DFT results

formula & symmetry & method & hole mass (harmonic mean over directions) [m_e] \\
\hline
CsRbScInO4 & P2/m, No. 10 & r2SCAN+D3(BJ) & 1.194 \\